DFT results

MoIrCo5Al in Amm2, biaxially strained by -1% in the (100) plane / GAM (remark: doubtful: the average over energy may be far from the value at the Fermi level itself, and can even change the other way) / average DOS within approximately ±0.2 eV of the Fermi level: 1.368 states/eV per atom
CdScRhPt in F-43m / LAK / average DOS within approximately ±0.2 eV of the Fermi level: 0.528 states/eV per atom / average Fermi velocity: 4.093 10⁵ m/s
Y3Co2In3 in P-62m / GGA-PBEsol / average DOS within approximately ±0.2 eV of the Fermi level: 0.868 states/eV per atom
RhCo6Pt in P-6m2 / TPSS / average DOS within approximately ±0.2 eV of the Fermi level: 0.768 states/eV per atom / spin polarisation in the vicinity of the Fermi level: -51.44 % / highest spin moment of any atom: 1.743 μB
TiFe2Ga in Fm-3m / AM05 (remark: doubtful: the cells may differ in a second way, such as a distortion that only some of them made, so their differences needn't come from the stated change) / average DOS within approximately ±0.2 eV of the Fermi level: 0.912 states/eV per atom
WTa2S4Se2 in P3m1 / mBEEF / average DOS within approximately ±0.2 eV of the Fermi level: 0.581 states/eV per atom
L12 YPt3 / LAK / average DOS within approximately ±0.2 eV of the Fermi level: 0.713 states/eV per atom
Nb3TaVN5 in Cm, biaxially strained by -2% in the (001) plane / GGA-PBEsol (remark: doubtful: the average over energy may be far from the value at the Fermi level itself, and can even change the other way) / average DOS within approximately ±0.2 eV of the Fermi level: 0.146 states/eV per atom